Relaxed structures from a DFT study of these cases:
- a 2-atom Bi cluster on monolayer WS2
- a single Bi adatom on monolayer WS2
- a 3-atom Bi cluster on monolayer WS2
- a 4-atom Bi cluster on monolayer WS2
- a 5-atom Bi cluster on monolayer WS2
- a 6-atom Bi cluster on monolayer WS2

They can include metastable forms and reference structures, such as a clean host or a free molecule. Learned potentials proposed many of the starting structures, and made any amorphous part.

A slab (Bi5S32W16, net moment 1 μB), relaxed in PBEsol:
53
Lattice="12.5852 0 0 6.2926 10.8991 0 0 0 21.4378" pbc="T T F"
S 1.574 0.907 1.964
S 4.72 0.908 1.966
S 7.866 0.909 1.973
S 11.011 0.908 1.97
S 3.147 3.633 1.964
S 6.295 3.635 1.968
S 9.437 3.635 1.972
S 12.585 3.632 1.964
S 4.722 6.359 1.968
S 7.868 6.36 1.969
S 11.008 6.359 1.966
S 14.159 6.359 1.965
S 6.293 9.08 1.971
S 9.437 9.079 1.967
S 12.584 9.082 1.97
S 15.732 9.083 1.972
W 0.002 0.001 3.535
W 3.146 0.001 3.528
W 6.29 0 3.538
W 9.439 0.001 3.539
W 1.574 2.725 3.531
W 4.72 2.726 3.532
W 7.864 2.726 3.54
W 11.014 2.726 3.535
W 3.146 5.449 3.531
W 12.586 5.449 3.526
W 6.294 5.45 3.534
W 9.439 5.453 3.54
W 4.719 8.173 3.538
W 7.867 8.172 3.541
W 11.01 8.172 3.537
W 14.158 8.172 3.537
S 1.576 0.91 5.099
S 4.716 0.91 5.101
S 7.864 0.908 5.105
S 11.015 0.91 5.104
S 3.146 3.633 5.098
S 6.289 3.634 5.104
S 9.441 3.633 5.106
S 12.588 3.635 5.099
S 4.718 6.354 5.101
S 7.871 6.361 5.113
S 11.009 6.359 5.107
S 14.158 6.354 5.1
S 6.293 9.085 5.106
S 9.438 9.077 5.108
S 12.582 9.081 5.106
S 15.73 9.082 5.105
Bi 9.772 7.484 7.936
Bi 6.01 5.402 8.363
Bi 8.915 4.722 8.704
Bi 6.981 8.22 8.723
Bi 7.382 6.144 10.892

A slab (Bi5S32W16, net moment 1 μB), relaxed in rev-vdW-DF2:
53
Lattice="12.6932 0 0 6.3466 10.9926 0 0 0 21.6218" pbc="T T F"
S 1.586 0.917 1.989
S 4.762 0.915 1.989
S 7.933 0.915 1.995
S 11.106 0.915 1.993
S 3.173 3.663 1.987
S 6.348 3.664 1.988
S 9.52 3.664 1.992
S 12.694 3.663 1.988
S 4.761 6.414 1.987
S 7.935 6.414 1.986
S 11.104 6.414 1.987
S 14.28 6.415 1.987
S 6.346 9.161 1.992
S 9.52 9.158 1.988
S 12.692 9.161 1.995
S 15.866 9.162 1.995
W 0.002 0.002 3.567
W 3.173 0 3.56
W 6.345 0 3.57
W 9.521 0.001 3.571
W 1.587 2.748 3.565
W 4.759 2.748 3.562
W 7.933 2.748 3.568
W 11.109 2.749 3.566
W 3.173 5.495 3.561
W 6.348 5.497 3.56
W 9.52 5.499 3.566
W 12.694 5.496 3.558
W 4.76 8.245 3.567
W 7.936 8.243 3.567
W 11.103 8.242 3.57
W 14.279 8.242 3.569
S 1.589 0.916 5.142
S 4.756 0.918 5.142
S 7.932 0.917 5.146
S 11.109 0.918 5.144
S 3.175 3.666 5.139
S 6.344 3.664 5.137
S 9.522 3.665 5.143
S 12.694 3.667 5.141
S 4.758 6.41 5.136
S 7.939 6.415 5.146
S 11.102 6.412 5.145
S 14.279 6.408 5.141
S 6.348 9.162 5.143
S 9.518 9.157 5.146
S 12.691 9.159 5.147
S 15.866 9.159 5.145
Bi 9.782 7.452 8.059
Bi 5.979 5.32 8.393
Bi 8.922 4.652 8.786
Bi 6.943 8.179 8.786
Bi 7.31 6.066 10.973

A slab (Bi6S32W16), relaxed in r2SCAN+rVV10:
54
Lattice="12.6804 0 0 6.3402 10.9816 0 0 0 21.6" pbc="T T F"
S 1.586 0.916 2.004
S 4.758 0.914 1.999
S 7.925 0.914 2
S 11.095 0.916 2.004
S 3.168 3.659 1.998
S 6.342 3.664 1.998
S 9.513 3.658 1.999
S 12.68 3.66 2.004
S 4.759 6.409 1.999
S 7.922 6.405 1.997
S 11.096 6.41 1.999
S 14.264 6.409 1.998
S 6.339 9.153 2
S 9.513 9.151 2
S 12.68 9.151 2.012
S 15.852 9.151 2.001
W 0 -0.001 3.564
W 6.34 0.002 3.567
W 1.585 2.745 3.564
W 4.754 2.746 3.557
W 7.925 2.745 3.559
W 11.094 2.745 3.566
W 3.17 5.49 3.556
W 6.339 5.49 3.564
W 9.508 5.489 3.557
W 12.679 5.492 3.561
W 4.755 8.236 3.563
W 7.923 8.235 3.558
W 11.091 8.234 3.568
W 14.267 8.234 3.566
W 9.512 10.98 3.562
W 15.848 10.98 3.564
S 1.589 0.914 5.127
S 4.755 0.92 5.122
S 7.926 0.92 5.123
S 11.094 0.914 5.127
S 3.173 3.663 5.121
S 6.34 3.658 5.122
S 9.509 3.663 5.123
S 12.681 3.665 5.127
S 4.752 6.404 5.123
S 7.929 6.407 5.121
S 11.092 6.402 5.122
S 14.269 6.403 5.121
S 15.852 9.15 5.124
S 6.344 9.152 5.124
S 9.506 9.151 5.123
S 12.682 9.151 5.139
Bi 12.674 7.408 8.308
Bi 11.175 10.027 8.3
Bi 14.192 10.015 8.295
Bi 12.675 7.433 11.382
Bi 11.19 10.034 11.375
Bi 14.186 10.021 11.369

A slab (Bi6S32W16), relaxed in r2SCAN+rVV10:
54
Lattice="12.6804 0 0 6.3402 10.9816 0 0 0 21.6" pbc="T T F"
S 1.585 0.916 1.999
S 4.756 0.916 2
S 7.928 0.915 2
S 11.094 0.916 2.008
S 3.17 3.661 2
S 6.342 3.661 2.001
S 9.512 3.658 2
S 12.68 3.66 2
S 4.757 6.408 2.001
S 7.925 6.405 2
S 11.096 6.41 2.002
S 14.266 6.405 2
S 12.677 9.15 2.002
S 6.338 9.152 1.999
S 9.515 9.15 2.002
S 15.853 9.153 2.001
W 3.169 -0.001 3.561
W 6.339 -0.001 3.561
W 1.584 2.745 3.56
W 4.754 2.745 3.562
W 7.925 2.745 3.561
W 11.094 2.747 3.566
W 3.169 5.49 3.561
W 6.339 5.49 3.563
W 9.509 5.49 3.56
W 12.679 5.49 3.561
W 4.754 8.236 3.563
W 7.924 8.236 3.559
W 11.094 8.235 3.568
W 14.264 8.236 3.56
W 6.342 10.98 3.563
W 15.847 10.98 3.567
S 1.587 0.916 5.122
S 4.756 0.915 5.123
S 7.923 0.916 5.123
S 11.098 0.915 5.136
S 3.17 3.661 5.123
S 6.34 3.66 5.124
S 9.509 3.663 5.123
S 12.684 3.663 5.122
S 4.755 6.405 5.124
S 7.927 6.407 5.122
S 11.095 6.401 5.126
S 14.266 6.407 5.123
S 15.849 9.149 5.123
S 6.343 9.151 5.122
S 9.506 9.153 5.126
S 12.685 9.153 5.125
Bi 12.606 0.04 8.364
Bi 9.593 0.058 8.364
Bi 11.115 2.658 8.36
Bi 9.601 0.071 11.432
Bi 12.599 0.052 11.433
Bi 11.118 2.656 11.428

A slab (Bi6S32W16), relaxed in r2SCAN+rVV10:
54
Lattice="12.6804 0 0 6.3402 10.9816 0 0 0 21.6" pbc="T T F"
S 1.584 0.915 2.005
S 4.751 0.915 2.002
S 7.929 0.911 1.998
S 11.096 0.911 1.998
S 3.169 3.659 2.002
S 6.339 3.661 1.994
S 9.511 3.662 1.986
S 12.685 3.662 1.998
S 4.757 6.406 2.001
S 7.922 6.409 1.999
S 11.098 6.408 1.997
S 14.266 6.406 2
S 12.68 9.149 2.001
S 6.338 9.154 2
S 9.508 9.154 2.004
S 15.853 9.151 2.001
W 3.168 0.001 3.569
W 12.679 0 3.566
W 1.584 2.744 3.567
W 4.757 2.746 3.563
W 7.929 2.748 3.552
W 11.094 2.749 3.552
W 3.169 5.489 3.562
W 6.341 5.486 3.564
W 9.512 5.49 3.553
W 12.68 5.491 3.563
W 4.757 8.238 3.566
W 7.921 8.24 3.562
W 11.094 8.236 3.564
W 14.267 8.235 3.562
W 12.678 10.98 3.559
W 15.855 10.978 3.567
S 1.582 0.916 5.133
S 4.757 0.916 5.13
S 7.922 0.917 5.115
S 11.097 0.925 5.126
S 3.172 3.661 5.131
S 6.346 3.654 5.122
S 9.513 3.663 5.117
S 12.674 3.66 5.126
S 4.752 6.402 5.125
S 7.931 6.406 5.119
S 11.094 6.404 5.125
S 14.265 6.406 5.128
S 9.508 9.15 5.129
S 15.851 9.147 5.133
S 6.338 9.153 5.134
S 12.681 9.152 5.127
Bi 8.286 0.416 8.544
Bi 5.302 4.302 8.451
Bi 4.795 7.306 8.498
Bi 17.428 10.684 8.492
Bi 10.127 2.6 8.588
Bi 7.466 6.148 8.567

A slab (Bi6S32W16), relaxed in r2SCAN+rVV10:
54
Lattice="12.6804 0 0 6.3402 10.9816 0 0 0 21.6" pbc="T T F"
S 1.583 0.914 2
S 4.755 0.912 1.997
S 7.928 0.913 2.001
S 11.095 0.914 2.005
S 3.171 3.66 1.991
S 6.343 3.662 1.997
S 9.512 3.659 1.999
S 12.679 3.662 2
S 4.756 6.408 2
S 7.924 6.407 2
S 11.095 6.406 1.995
S 14.264 6.406 2
S 6.339 9.152 2.005
S 9.509 9.152 2
S 12.682 9.151 1.999
S 15.851 9.152 2.005
W 0 0.001 3.567
W 3.17 0.001 3.562
W 6.34 0 3.561
W 9.51 0 3.569
W 1.588 2.746 3.558
W 4.756 2.745 3.555
W 7.925 2.745 3.561
W 11.095 2.746 3.564
W 3.171 5.487 3.557
W 6.34 5.49 3.562
W 9.51 5.491 3.559
W 12.677 5.493 3.564
W 4.754 8.236 3.567
W 7.925 8.236 3.565
W 11.095 8.236 3.559
W 14.265 8.236 3.564
S 1.587 0.919 5.126
S 4.756 0.917 5.123
S 7.923 0.916 5.127
S 11.096 0.918 5.132
S 3.175 3.658 5.117
S 6.338 3.659 5.123
S 9.509 3.662 5.125
S 12.682 3.661 5.126
S 4.753 6.402 5.126
S 7.926 6.404 5.126
S 11.091 6.408 5.12
S 14.266 6.404 5.126
S 15.849 9.149 5.132
S 6.341 9.151 5.129
S 9.512 9.152 5.126
S 12.679 9.152 5.125
Bi 13.999 2.982 8.48
Bi 11.364 4.521 8.457
Bi 15.515 5.584 8.479
Bi 12.88 7.122 8.458
Bi 14.734 4.297 11.099
Bi 12.117 5.824 11.079

A slab (Bi6S32W16), relaxed in r2SCAN+rVV10:
54
Lattice="12.6804 0 0 6.3402 10.9816 0 0 0 21.6" pbc="T T F"
S 1.587 0.916 2.008
S 4.755 0.916 2.007
S 7.926 0.913 1.998
S 11.097 0.914 1.999
S 3.171 3.658 2.008
S 6.339 3.658 2
S 9.509 3.661 1.991
S 12.683 3.661 2.002
S 4.755 6.404 2.001
S 7.924 6.409 1.998
S 11.098 6.407 1.999
S 14.266 6.404 2.002
S 6.342 9.155 1.999
S 9.511 9.155 2.004
S 12.68 9.153 2
S 15.851 9.151 1.994
W -0.002 -0.001 3.565
W 3.169 0 3.57
W 6.341 -0.001 3.564
W 4.756 2.745 3.568
W 7.926 2.745 3.558
W 11.091 2.747 3.556
W 14.263 2.745 3.569
W 3.169 5.49 3.565
W 6.341 5.489 3.561
W 9.509 5.491 3.555
W 12.678 5.491 3.564
W 4.755 8.236 3.557
W 7.924 8.237 3.562
W 11.094 8.236 3.562
W 14.266 8.236 3.559
W 15.851 10.977 3.561
S 1.582 0.914 5.131
S 4.76 0.914 5.132
S 7.928 0.914 5.124
S 11.093 0.919 5.124
S 3.171 3.662 5.129
S 6.347 3.66 5.126
S 9.509 3.664 5.114
S 12.674 3.66 5.126
S 4.758 6.408 5.123
S 7.927 6.406 5.122
S 11.092 6.405 5.123
S 14.265 6.409 5.126
S 9.51 9.149 5.126
S 15.853 9.148 5.116
S 6.338 9.151 5.125
S 12.682 9.15 5.124
Bi 14.403 10.049 8.432
Bi 7.468 2.062 8.519
Bi 10.43 2.619 8.515
Bi 17.363 10.609 8.47
Bi 8.966 2.263 11.139
Bi 15.864 10.268 11.074

A slab (Bi6S32W16), relaxed in PBEsol:
54
Lattice="12.5852 0 0 6.2926 10.8991 0 0 0 21.4378" pbc="T T F"
S 1.569 0.908 1.965
S 4.718 0.91 1.964
S 7.872 0.91 1.973
S 11.009 0.904 1.967
S 3.148 3.635 1.97
S 6.296 3.638 1.976
S 9.434 3.632 1.963
S 12.586 3.634 1.962
S 4.726 6.36 1.978
S 7.858 6.353 1.974
S 11.01 6.356 1.963
S 14.162 6.357 1.966
S 6.286 9.083 1.962
S 9.434 9.082 1.964
S 12.587 9.081 1.964
S 15.739 9.084 1.97
W 3.144 0.002 3.531
W 4.72 2.724 3.536
W 7.871 2.727 3.542
W 11.012 2.728 3.524
W 14.155 2.725 3.533
W 9.442 5.447 3.531
W 12.584 5.449 3.53
W 15.73 5.451 3.537
W 4.725 8.181 3.544
W 7.858 8.178 3.528
W 11.011 8.173 3.529
W 14.162 8.172 3.53
W 6.291 10.896 3.534
W 12.582 10.897 3.529
W 15.735 10.894 3.545
W 6.293 5.448 3.552
S 1.572 0.908 5.101
S 4.717 0.904 5.102
S 7.859 0.902 5.099
S 11.019 0.916 5.106
S 3.144 3.631 5.105
S 6.289 3.622 5.113
S 9.453 3.635 5.106
S 12.581 3.633 5.099
S 4.712 6.362 5.117
S 7.878 6.364 5.103
S 11.015 6.36 5.099
S 14.154 6.358 5.103
S 6.293 9.09 5.114
S 9.437 9.083 5.095
S 12.584 9.08 5.097
S 15.731 9.078 5.116
Bi 7.669 6.094 8.277
Bi 4.974 7.356 8.271
Bi 17.371 10.459 8.269
Bi 8.263 0.388 8.397
Bi 5.449 4.383 8.437
Bi 10.152 2.457 8.541

A slab (Bi6S32W16), relaxed in rev-vdW-DF2:
54
Lattice="12.6932 0 0 6.3466 10.9926 0 0 0 21.6218" pbc="T T F"
S 1.585 0.916 1.994
S 4.757 0.915 1.991
S 7.938 0.911 1.991
S 11.106 0.913 1.99
S 3.174 3.663 1.994
S 6.344 3.665 1.99
S 9.521 3.664 1.978
S 12.696 3.667 1.989
S 4.762 6.414 1.992
S 7.929 6.413 1.988
S 11.109 6.413 1.988
S 14.28 6.412 1.991
S 6.345 9.164 1.983
S 9.517 9.162 1.992
S 12.694 9.159 1.991
S 15.87 9.162 1.99
W 3.171 0.001 3.569
W 4.76 2.746 3.568
W 14.277 2.748 3.569
W 7.939 2.75 3.559
W 11.106 2.752 3.556
W 6.348 5.494 3.569
W 9.523 5.494 3.557
W 12.693 5.497 3.568
W 15.864 5.497 3.565
W 7.924 8.248 3.56
W 11.105 8.243 3.566
W 14.283 8.243 3.563
W 4.766 8.252 3.568
W 6.345 10.989 3.567
W 12.691 10.991 3.563
W 15.871 10.989 3.573
S 1.583 0.916 5.148
S 4.759 0.913 5.146
S 7.93 0.918 5.134
S 11.111 0.925 5.145
S 3.173 3.664 5.147
S 6.35 3.653 5.143
S 9.524 3.667 5.138
S 12.688 3.663 5.144
S 4.757 6.415 5.141
S 7.94 6.413 5.133
S 11.103 6.412 5.143
S 14.28 6.413 5.146
S 9.515 9.158 5.141
S 12.694 9.159 5.142
S 6.343 9.166 5.153
S 15.87 9.157 5.151
Bi 7.699 6.19 8.434
Bi 4.957 7.394 8.358
Bi 17.569 10.57 8.39
Bi 8.39 0.448 8.542
Bi 10.324 2.517 8.649
Bi 5.514 4.388 8.553

A slab (Bi6S32W16), relaxed in PBEsol:
54
Lattice="12.5852 0 0 6.2926 10.8991 0 0 0 21.4378" pbc="T T F"
S 1.571 0.907 1.968
S 4.719 0.904 1.963
S 7.871 0.905 1.969
S 11.011 0.907 1.974
S 3.146 3.633 1.96
S 6.296 3.635 1.964
S 9.442 3.632 1.967
S 12.583 3.634 1.971
S 4.72 6.36 1.968
S 7.864 6.361 1.968
S 11.012 6.358 1.965
S 14.156 6.359 1.971
S 6.292 9.083 1.973
S 9.436 9.082 1.968
S 12.588 9.081 1.967
S 15.732 9.084 1.974
W 0 0.001 3.54
W 3.147 0.001 3.534
W 6.293 0 3.532
W 9.439 0 3.543
W 1.577 2.726 3.531
W 4.721 2.724 3.525
W 7.866 2.724 3.532
W 11.012 2.725 3.539
W 3.147 5.446 3.531
W 6.292 5.449 3.535
W 9.439 5.45 3.532
W 12.581 5.452 3.539
W 4.719 8.174 3.539
W 7.866 8.174 3.539
W 11.012 8.174 3.532
W 14.158 8.175 3.539
S 1.576 0.914 5.103
S 4.721 0.911 5.098
S 7.862 0.911 5.103
S 11.014 0.91 5.109
S 3.152 3.63 5.097
S 6.291 3.63 5.098
S 9.438 3.635 5.104
S 12.587 3.634 5.109
S 4.715 6.353 5.103
S 7.866 6.355 5.103
S 11.008 6.36 5.101
S 14.159 6.356 5.109
S 6.293 9.082 5.106
S 9.441 9.084 5.102
S 12.583 9.083 5.104
S 15.731 9.08 5.108
Bi 11.263 4.482 8.325
Bi 12.776 7.079 8.325
Bi 13.889 2.95 8.362
Bi 15.403 5.548 8.361
Bi 12.004 5.789 10.946
Bi 14.611 4.271 10.979

A slab (Bi6S32W16), relaxed in rev-vdW-DF2:
54
Lattice="12.6932 0 0 6.3466 10.9926 0 0 0 21.6218" pbc="T T F"
S 1.584 0.915 1.99
S 4.76 0.912 1.986
S 7.937 0.913 1.992
S 11.106 0.915 1.996
S 3.172 3.664 1.98
S 6.35 3.666 1.986
S 9.522 3.662 1.989
S 12.692 3.667 1.992
S 4.76 6.414 1.99
S 7.932 6.414 1.991
S 11.108 6.412 1.986
S 14.276 6.412 1.992
S 6.345 9.162 1.996
S 9.518 9.16 1.991
S 12.696 9.16 1.989
S 15.867 9.162 1.996
W 0 0.001 3.571
W 3.174 0.001 3.565
W 6.347 0 3.564
W 9.52 0 3.574
W 1.59 2.749 3.561
W 4.761 2.748 3.555
W 7.934 2.748 3.563
W 11.106 2.748 3.569
W 3.174 5.493 3.561
W 6.346 5.495 3.565
W 9.52 5.496 3.562
W 12.689 5.499 3.57
W 4.759 8.244 3.57
W 7.933 8.244 3.569
W 11.107 8.245 3.562
W 14.279 8.245 3.568
S 1.59 0.92 5.142
S 4.76 0.919 5.138
S 7.93 0.918 5.143
S 11.108 0.918 5.149
S 3.179 3.661 5.133
S 6.344 3.662 5.139
S 9.518 3.666 5.141
S 12.695 3.664 5.145
S 4.757 6.408 5.142
S 7.934 6.41 5.142
S 11.1 6.416 5.138
S 14.282 6.411 5.144
S 6.347 9.16 5.146
S 9.522 9.162 5.142
S 12.691 9.161 5.141
S 15.865 9.158 5.149
Bi 11.347 4.522 8.435
Bi 12.878 7.15 8.435
Bi 14.007 2.971 8.471
Bi 15.538 5.599 8.471
Bi 14.736 4.307 11.114
Bi 12.098 5.844 11.081
